DFT results

| Formula | Symmetry | System | Functional | Result |
|---|---|---|---|---|
| Rh | Fm-3m | solute W on the (111) surface, unreconstructed, with the B step (close-packed, with a triangular microfacet), on the vicinal (332) surface with terraces 12.3 Å wide, one W per 8.0 Å of step, with W in place of a step-edge Rh atom | PBEsol | height relative to the unrelaxed step edge -0.17 Å; lateral offset from the unrelaxed step edge toward the lower terrace -0.16 Å; d_min(W-Rh) 2.45 Å |
| hexagonal Ru | P6₃/mmc | adsorbed atomic Si on the (0001) surface, unreconstructed, with the B step (close-packed, with a triangular microfacet), on the vicinal (01-19) surface with terraces 10.5 Å wide on average, between A and B steps in turn, one Si per 8.1 Å of step, with Si at the step, in an fcc hollow, bonded to 2 Ru of the step's edge and 1 Ru of the terrace | PBEsol | height relative to the unrelaxed step edge 1.74 Å; lateral offset from the unrelaxed step edge toward the lower terrace -0.76 Å; d_min(Si-Ru) 2.37 Å |
| cubic NiAl | Pm3̄m | adsorbed atomic N on the (110) surface, unreconstructed, with the step along [1-11], on the vicinal (5 4 -1) surface with terraces 10.5 Å wide, one N per 9.9 Å of step, with N at the step, bonded to 1 Ni of the step's edge, 1 Al of the step's edge and 1 Al of the terrace | PBEsol | height relative to the unrelaxed step edge 0.87 Å; lateral offset from the unrelaxed step edge toward the lower terrace -0.78 Å; d_min(N-Ni) 1.81 Å |
| cubic Co | Fm3̄m | adsorbed atomic C on the (111) surface, unreconstructed, with the B step (close-packed, with a triangular microfacet), on the vicinal (332) surface with terraces 11.3 Å wide, one C per 7.3 Å of step, with C at the step, bonded to 1 Co of the step's foot, 2 Co of the terrace and 2 Co of the step's edge | PBEsol | height relative to the unrelaxed step edge -0.68 Å; lateral offset from the unrelaxed step edge toward the lower terrace 1.67 Å; d_min(C-Co) 1.84 Å |